Simulation summary

At the LDA level, a (100)-oriented surface of tetragonal NaK<sub>2</sub>SbO<sub>4</sub> [I-4] (9.2-Å-thick slab) shows an electron affinity of 3.41 eV.
At the r²SCAN level, a (010)-oriented surface of monoclinic ordered Mg<sub>0.5</sub>Cd<sub>0.25</sub>Zn<sub>0.25</sub>S [Cm] (4.0-Å-thick slab) shows an electron affinity of 3.11 eV.
At the vdW-DF level, a sheet of BaV2F12 [P1] (2 layers) shows an electron affinity of 6.80 eV.
According to PBEsol, a (001)-oriented surface of cubic sodium superoxide [Pa-3] (10.9-Å-thick slab) has an electron affinity of 3.21 eV.
According to TASK, a (010)-oriented surface of monoclinic KBr<sub>2</sub> [C2/m] (7.4-Å-thick slab) has an electron affinity of 3.42 eV.
At the r²SCAN level, S substituting for Cl in a sheet of tungsten dichloride dioxide (25% S doping) (remark: doubtful) shows an electron affinity of 6.66 eV.
According to PBEsol, a two-dimensional (2D) nanosheet of ordered W<sub>0.5</sub>Mo<sub>0.5</sub>S<sub>1.5</sub>Se<sub>0.5</sub> (remark: doubtful) has an electron affinity of 4.20 eV.
At the HSE06 level, a (100)-oriented surface of orthorhombic ordered Si<sub>0.5</sub>Ge<sub>0.25</sub>Sn<sub>0.25</sub> [Ama2] (H-terminated 10.0 Å slab) shows an electron affinity of 3.40 eV.
At the PBEsol level, the (010) surface of In2Ga2P3As [Cm] (8.1 Å film) shows an electron affinity of 3.81 eV.
At the r²SCAN level, a (10-10)-oriented surface of trigonal SrRa<sub>2</sub>Po<sub>3</sub> [P-3m1] (13.1-Å-thick slab) (remark: doubtful: the cell's symmetry or starting geometry may have kept it from a lower structure) shows an electron affinity of 2.91 eV.
At the LDA level, a (0001)-oriented surface of ilmenite-type zinc metastannate (18.7-Å-thick slab) shows an electron affinity of 5.61 eV.
At the r²SCAN level, a (110)-oriented surface of tetragonal AuK<sub>5</sub>I<sub>4</sub> [I4/mmm] (13.9-Å-thick slab) shows an electron affinity of 1.89 eV.
According to HISS, a (110)-oriented surface of cubic GaLiSi [F-43m] (22.6-Å-thick slab) has an electron affinity of 4.17 eV.
According to r2SCAN+D3(BJ)-ATM, a (010)-oriented surface of monoclinic Zn<sub>2</sub>SrCs<sub>2</sub>S<sub>4</sub> [C2/m] (8.1-Å-thick slab) has an electron affinity of 2.07 eV.
At the optB88-vdW level, a (110)-oriented film of Au<sub>4</sub>Si (approx. thickness 8 Å, Cu instead of the outermost Au) shows an electron affinity of 4.98 eV.
At the LDA level, a two-dimensional (2D) nanosheet of orthorhombic SnPbTe<sub>2</sub> [Amm2] (layer count 3) (remark: doubtful) shows an electron affinity of 3.50 eV.